Computed values

1. SbGaSe₂Te (space group P3m1, #156): PBEsol+D3(BJ) (remark: doubtful: it includes the strain energy of another functional's geometry) E_form -0.2 eV/atom